When Zn interstitial in hydrogenated amorphous silicon (a-Si:H, 10 at.% H) (q = 0, average of the lowest-energy sites of the cells) is calculated with r2SCAN (remark: this method missed its lab check; a learned potential made the glass), the nearest-neighbor distance of Zn is 2.26 Å.